Calculated properties

With r²SCAN, we obtain for a neutral Zn interstitial in Cd3Zn2SSe4 [Cm] (30-atom cell, from the pure elements) an energy of formation of 2.26 eV.
With r²SCAN, we obtain for a neutral chromium antisite on the platinum site (Cr_Pt) (site 2 of 4) in Nb2CrPt9 [P4/mmm] (24-atom supercell, referenced to the pure elements) an energy of formation of 0.78 eV.